DFT results

We ran AM05 on ZrRuFeSi (F-43m) and found that its heat of formation is -0.65 eV per atom.
When BGaTa2 (P63/mmc) is calculated with SCAN, the heat of formation is -0.48 eV per atom.
When GePbPt10 (P-1) is calculated with PBEsol, the bulk modulus B0 is 223 GPa.
When MgZn4S4Se (R3m) is calculated with PET-OMAD-S (machine-learned potential), the c44 is 22.15 GPa, the Poisson's ratio (Hill) is 0.320, the isotropic aggregate VP is 5.122 km/s, the polycrystalline transverse sound velocity is 2.638 km/s and the θD from the mean sound velocity is 321.7 K.